With HISS, we obtain for AuCaBa2(11-20) surface (R3m) (8.9 Å thin film) a work function Φ of 2.36 eV.
With HISS, we obtain for ScYAs(1 0 1) surface (P4/nmm) (14.4 Å thin film) (remark: doubtful: it includes the strain energy of another functional's geometry) a γ_surf of 1.66 J/m^2.
Calculations on AlAuAg7GeSb (Cm) with r2SCAN yield a volume of 17.9 Å³/atom.
Calculations on substitutional Ca on the Ba site (Ca(Ba)) in Ga3Au4Ba2Sb (C222) (on 1 of 6 sublattice sites) with r2SCAN yield a substitution energy E_sub of 0.45 eV.
Calculations on MgLiCsS2 (I-4m2) with PBEsol yield a calculated largest spacing between adjacent energy levels near the Fermi level of 3.210 eV and a calculated energy gap between occupied and unoccupied states of 3.210 eV.
With r2SCAN, we obtain for Cs2AgAuCl5F (Fmm2) (remark: doubtful: two programs disagree under PBEsol) a m_e* of 0.66 m_e.
With HSE06, we obtain for substitutional Bi on the Te site (Bi(Te)) in a sheet of TeSe2 (on 1 of 12 sublattice sites) a doped-site bond distance d_avg, averaged over the 4 nearest neighbours of 2.967 Å.
Calculations on a neutral Si vacancy (site 6 of 6) in SnSi3C (R3m) (40-atom cell) with HSE06 yield a DOS near E_F (about ±0.4 eV) of 0.111 states/eV per atom.
Calculations on substitutional Se on the I site (Se(I)) (site 3 of 3) in Ba4PI5 (P-1) (on 1 of 15 sublattice sites) with r2SCAN+D3(BJ) yield a total spin magnetic moment of the cell of 1 Bohr magnetons and a largest atomic spin magnetic moment of 0.705 Bohr magnetons.
Calculations on substitutional Pt on the Cu site (Pt(Cu)) (site 2 of 3) in GaCu3Sr4 (Pmm2) (on 1 of 12 sublattice sites) with HSE06 yield a DOS near E_F (about ±0.4 eV) of 0.555 states/eV per atom.
Calculations on the (110) surface of Nb4N5 (I4/m) (19.3 Å film) with PBEsol yield a DOS near E_F (about ±0.2 eV) of 0.226 states/eV per atom.
With r2SCAN+SOC, we obtain for Rh2Ru(0 0 1) surface (I4/mmm) (22.7 Å thin film) a γ_surf of 2.52 J/m^2.
Calculations on PdLaMg2(0 1 0) surface (Cmcm) (10.4 Å thin film) with r2SCAN+SOC (remark: doubtful: it includes the strain energy of another functional's geometry) yield a γ_surf of 0.96 J/m^2.
With HSE06, we obtain for substitutional Sb on the Zn site (Sb(Zn)) in wurtzite-stannite ZnCu2SiSe4 (on 1 of 4 sublattice sites) (remark: doubtful: it includes the strain energy of another functional's geometry) a substitution energy E_sub of 2.93 eV.
With r2SCAN+SOC, we obtain for a neutral Ga-site vacancy (V(Ga)) in GaInAsSb (Pmn21) (32-atom cell, chemical potentials of the pure elements) (remark: doubtful: it includes the strain energy of another functional's geometry) a formation enthalpy of 2.79 eV.
With r2SCAN, we obtain for Ti4As3 (I-43d) an a of 7.663 Å.